r²SCAN+U gives nickel platinum oxide (Ni$_{2}$Pt$_{3}$O$_{8}$) (C2/m, #12) a net spin moment of 0.00 μ_B/atom.